An O atom (neighbours Ga at 1.85 Å (which has 4 O), In at 2.21 Å (5 O), In at 2.28 Å (6 O), In at 2.32 Å (6 O)) in amorphous In-Ga-Zn oxide (In:Ga:Zn = 3:2:1) (defect-free, quenched sample 2, 1 eV broadening, energy scale calibrated to ZnO's measured peak) was studied in LAK with a full core hole on r²SCAN geometries (remark: such values missed their lab check; a learned potential made the glass), where its O K-edge onset energy (σ = 0.25 Mb) equals 532.31 eV, its centre of gravity of the oxygen K-edge X-ray absorption spectrum over 528–548 eV equals 538.27 eV, its position of the 1st of 3 absorption peaks at the O K edge equals 534.0 eV, its O K-edge XAS peak position (peak 2 of 3) equals 536.1 eV and its photon energy at the 3rd of 3 O K-edge absorption maxima equals 538.4 eV. Within DD-RSH-CAM, Rh on Al's site in Ga7AlAs8 (space group F-43m) (an ordered alloy) is found to have a shortest Rh–As separation, defect charge +1 of 2.37 Å, an off-center distance of the Rh dopant, charge state +1 of 0.01 Å, a shortest Rh–As separation, defect charge 0 of 2.35 Å, an off-center distance of the Rh dopant, charge state 0 of 0.12 Å, a shortest Rh–As separation, defect charge -1 of 2.43 Å and an off-center distance of the Rh dopant, charge state -1 of 0.03 Å. Within B3LYP-D4/C-PCM, aqueous-phase scission of the gallium–nitrogen bond in Ga(OH)F(H2O)-NHGa(OH)2(H2O) (a molecular model for GaN) by the HF2⁻ ion (3 further explicit waters, etchant at 1 mol/L, a path on which the metal first binds the new group) (remark: this method missed its lab check; the metal has fewer neighbors than in many solids, so may react far more easily than its film; the metal may hold too few waters; ωB97M-V's barriers on metals are below measured ones; forms with a further bridge, which can be much lower, were left out) is found to have a Gibbs free energy at 25 °C of the upper point relative to the lower point (points taken from the ωB97M-V barrier) of 61.7 kJ mol⁻¹. Within r2SCAN, an O atom (bonded to 3 Ga; 3.55 Å from the defect) at an O vacancy (charge 0; the missing O was bonded to 2 In and 2 Ga; nearest metals Ga at 1.5 Å, In at 1.8 Å, In at 2.2 Å, Ga at 2.5 Å and Ga at 3.7 Å) in amorphous In-Ga oxide (In:Ga = 1:2) (remark: not checked against measurements; a learned potential made the glass; with the core hole its sign may differ) is found to have an initial-state O 1s binding energy relative to the average for oxygen in the defect-free film of 0.09 eV and an O 1s binding energy shift without final-state effects, relative to the same atom in the absence of the defect of 0.08 eV.